Band-to-band tunnelling model with HSE06 gap and PBE momentum matrix elements predicts that 14 um 3C-BP with 2E15/cm3 doping (remark: an upper limit) has a log10 tunnel current at BV of -20 A/cm².
Band-to-band tunnelling model with HSE06 gap and PBE momentum matrix elements predicts that a 2H-SiC drift region with a thickness of 20 µm and a doping level of 3 × 10¹⁵ cm⁻³ (remark: an upper limit) has a log10 tunnel current at BV of -20 A/cm².